Simulation summary

Hf2Zn [I4/mmm], r2SCAN structure | HSE | ballistic conductance per unit area across the (001) plane: 0.378 ×10¹⁵ S/m² | ballistic conductance per unit area across the (100) plane: 0.636 ×10¹⁵ S/m² | ballistic conductance per unit area across the (110) plane: 0.640 ×10¹⁵ S/m² | ballistic conductance per unit area across the (101) plane: 0.623 ×10¹⁵ S/m² | ballistic conductance per unit area across the (111) plane: 0.636 ×10¹⁵ S/m²
Rh8Zn5B4 [Cmmm], r2SCAN structure, axes c < a < b | r²SCAN | ballistic conductance per unit area across the (001) plane: 0.538 ×10¹⁵ S/m² | ballistic conductance per unit area across the (100) plane: 0.376 ×10¹⁵ S/m² | ballistic conductance per unit area across the (010) plane: 0.270 ×10¹⁵ S/m² | ballistic conductance per unit area across the (110) plane: 0.358 ×10¹⁵ S/m² | ballistic conductance per unit area across the (101) plane: 0.518 ×10¹⁵ S/m² | ballistic conductance per unit area across the (011) plane: 0.531 ×10¹⁵ S/m²
α-ThSi2-type CaSi2, r2SCAN structure | LAK | ballistic conductance per unit area across the (001) plane: 0.243 ×10¹⁵ S/m² | ballistic conductance per unit area across the (100) plane: 0.353 ×10¹⁵ S/m² | ballistic conductance per unit area across the (110) plane: 0.392 ×10¹⁵ S/m² | ballistic conductance per unit area across the (101) plane: 0.346 ×10¹⁵ S/m² | ballistic conductance per unit area across the (111) plane: 0.388 ×10¹⁵ S/m²
CaNi2As2 [I4/mmm], r2SCAN structure | GGA-PBEsol | ballistic conductance per unit area across the (001) plane: 0.726 ×10¹⁵ S/m² | ballistic conductance per unit area across the (100) plane: 0.545 ×10¹⁵ S/m² | ballistic conductance per unit area across the (110) plane: 0.545 ×10¹⁵ S/m² | ballistic conductance per unit area across the (101) plane: 0.582 ×10¹⁵ S/m² | ballistic conductance per unit area across the (111) plane: 0.566 ×10¹⁵ S/m²
Ca2MgPt2 [Immm] | r2SCAN + SOC (remark: not checked against measurements) | ballistic conductance per unit area across the (111) plane: 0.506 ×10¹⁵ S/m² | ⟨G/A⟩ in the ballistic limit, averaged over all plane normals: 0.477 ×10¹⁵ S/m²
HfRh [Pm-3m], r2SCAN structure | r²SCAN (remark: the lattice has imaginary phonons at 295 K in one or more functionals) | ballistic conductance per unit area across the (001) plane: 1.12 ×10¹⁵ S/m² | ballistic conductance per unit area across the (110) plane: 1.21 ×10¹⁵ S/m² | ballistic conductance per unit area across the (111) plane: 1.26 ×10¹⁵ S/m²
Cu3Sn [P63/mmc], r2SCAN structure | LAK | ballistic conductance per unit area across the (0001) plane: 0.712 ×10¹⁵ S/m² | ballistic conductance per unit area across the (10-10) plane: 0.745 ×10¹⁵ S/m² | ballistic conductance per unit area across the (11-20) plane: 0.765 ×10¹⁵ S/m² | ballistic conductance per unit area across the (10-11) plane: 0.773 ×10¹⁵ S/m²
B2 ScCu, r2SCAN structure | HSE | ballistic conductance per unit area across the (001) plane: 0.753 ×10¹⁵ S/m² | ballistic conductance per unit area across the (110) plane: 0.841 ×10¹⁵ S/m² | ballistic conductance per unit area across the (111) plane: 0.874 ×10¹⁵ S/m²
SrAu2Sn2 [P4/nmm], r2SCAN structure | HSE | ballistic conductance per unit area across the (001) plane: 0.358 ×10¹⁵ S/m² | ballistic conductance per unit area across the (100) plane: 0.515 ×10¹⁵ S/m² | ballistic conductance per unit area across the (110) plane: 0.501 ×10¹⁵ S/m² | ballistic conductance per unit area across the (101) plane: 0.507 ×10¹⁵ S/m² | ballistic conductance per unit area across the (111) plane: 0.496 ×10¹⁵ S/m²
SrAuIn [Pnma], r2SCAN structure, axes b < a < c | GGA-PBEsol | ballistic conductance per unit area across the (111) plane: 0.313 ×10¹⁵ S/m²
ScNiSi3 [Cmmm], r2SCAN structure, axes c < a < b | GGA-PBEsol | ballistic conductance per unit area across the (111) plane: 0.443 ×10¹⁵ S/m²
Sc3Cu4Ge4 [Immm], r2SCAN structure, axes a < b < c | LAK | ballistic conductance per unit area across the (001) plane: 0.184 ×10¹⁵ S/m² | ballistic conductance per unit area across the (100) plane: 0.289 ×10¹⁵ S/m² | ballistic conductance per unit area across the (010) plane: 0.253 ×10¹⁵ S/m² | ballistic conductance per unit area across the (110) plane: 0.296 ×10¹⁵ S/m² | ballistic conductance per unit area across the (101) plane: 0.283 ×10¹⁵ S/m² | ballistic conductance per unit area across the (011) plane: 0.252 ×10¹⁵ S/m²